First-principles data

trigonal Al₂Cu (space group P3̄m1, no. 164), biaxial ε∥ = -1%, (0001) plane | DFT-PBEsol | calculated band gap: 0.0 eV; vs observed: unstrained Al2Cu (Al2Cu type, I4/mcm): band gap = 0 eV (a metal, no gap)
hexagonal InPbSi (space group P6₃/mmc, no. 194), using the LiPbSi cell parameters | DFT-r2SCAN | calculated band gap: 0.0 eV